Computed values

Calculations on the (110) Ti3Mn surface (space group Fm-3m) with r²SCAN yield a vacuum work function of 4.3 eV.
With r²SCAN, we obtain for the (30-31) CaZn5 surface (space group P6/mmm) a vacuum work function of 3.7 eV.
With r²SCAN, we obtain for the (11-20) YPt2In surface (space group P6_3/mmc) a vacuum work function of 4.0 eV.
With r²SCAN, we obtain for the (001) surface of V2P (space group Pnma) a vacuum work function of 4.5 eV.
Calculations on the (102) CaCu4P3 surface (space group P4/mmm) with r²SCAN yield a vacuum work function of 4.4 eV.
Calculations on the (001) surface of Cs2Rb4O (space group I4/mmm) with r²SCAN yield a vacuum work function of 1.9 eV.
Calculations on the (211) L21 Pd2HfIn surface with r²SCAN yield a vacuum work function of 4.1 eV.
Calculations on the (10-10) MoSn2 surface (space group P6_222) with r2SCAN+rVV10 yield a vacuum work function of 4.4 eV.